Calculated properties

| Compound | Space group | System | expt. | Functional | Remark | Theoretical electronic band gap [eV] |
|---|---|---|---|---|---|---|
| AuCu5Sn6 | R-3 | (11-20) surface, 7.2 Å film | - | GGA-PBEsol | - | 0.00 |
| Pt₂PdSn₆(101̄0) slab | P3̄m1 | 3.9 Å film | - | GGA-PBEsol | - | 0.00 |
| V₅Si(0 1 0) slab | Cmmm | 6.1 Å film | - | HSE | - | 0.00 |
| SnS2 | R-3m | sheet, 3 layers | SnS2 (P-3m1): band gap = 2.27 eV (monolayer) | HSE06+D3 | - | 2.45 |
| BaBi₃(1 1 1) slab | Pm3̄m | 8.8 Å film | - | HSE | - | 0.00 |
| Na₃LiN₁₂ | C2/m | - | - | BLYP+D3 | - | 3.98 |
| Pb₃S₂I₂ | - | (110)-oriented film, about 12 Å thick (on the ordered crystal's own axes), with Sr for the outermost Pb | - | GGA-PBEsol | - | 1.71 |
| AgBiSF₂(1 0 0) slab | Cmcm | 5.7 Å film | - | r²SCAN | - | 2.72 |
| Mg₂Pt₄Pd₂B | I4/mmm | - | - | HSE | - | 0.00 |
| Cs₂Fe₂I₅Br | Cm | - | - | PBEsol+DMFT | - | 1.82 |
| Hg₂Zn₂SeTe₃(112̄0) slab | P3m1 | 6.6 Å film | - | HSE | - | 2.14 |
| HfSbTe₄ | C2/m | two-dimensional (2D) nanosheet, 2 layers | - | r2SCAN+D3(BJ) | - | 0.00 |
| VCrRh₁₀ | Cm | - | - | HSE | - | 0.00 |
| Ta₂W₄Mo(0 1 0) slab | Cm | 4.5 Å film | - | HSE | - | 0.00 |
| Pt₇Ag₆ | R3̄m | - | - | HSE | - | 0.00 |
| SrAuIn(0 1 0) slab | Pnma | 7.1 Å film | - | HSE | - | 0.00 |
| IrPtCo₆Ni₂ | Pm | - | - | HSE | - | 0.00 |
| SrLa4Pt4 | I4/m | (100) surface, 4.8 Å film | - | HSE | - | 0.00 |
| HfIr2In | I4/mmm | (100) surface, 4.3 Å film | - | GGA-PBEsol | - | 0.00 |
| NaCdAs | F-43m | - | - | LC-ωPBE | - | 4.47 |
| CdHg2ZnS4 | I-42m | (100) surface, 5.7 Å film | - | HISS+SOC | - | 2.55 |
| Pb₄SnSe₅ | C2/m | - | - | HISS+SOC | doubtful: the gap is so narrow that the bands may be crossed or inverted | 0.14 |
| LaTaSi₃(112̄0) slab | P6₃/mmc | 12.4 Å film | - | HSEsol+SOC | - | 0.00 |
| SrAuZn₂Ga | Fmm2 | - | - | HSE | - | 0.00 |
| NiAs-type cobalt monoantimonide | - | - | - | DFT-LDA | - | 0.00 |
| silver aluminium diselenide(101̄0) slab | R3̄m | 4.3 Å film | bulk AgAlSe2 (chalcopyrite, I-42d): band gap = 2.55 eV | TASK | - | 0.00 |
| AgCuIn₂S₄ | I4̄2m | - | - | HSE | - | 1.12 |
| Mg₃Y₂ | P4/mmm | - | - | HSEsol | - | 0.00 |
| In₃GaAs₂Sb₂ | Amm2 | - | - | MS2 | - | 0.00 |
| VCu₈ | I4/mmm | - | - | r²SCAN | not the ground state | 0.00 |
| cobalt metal | P6/mmm | - | Co (P63/mmc): band gap = 0 eV (a metal, no gap) | r²SCAN | - | 0.00 |
| Fe₃Ir₈(1 0 0) slab | C2/m | 12.2 Å film | - | HSE | - | 0.00 |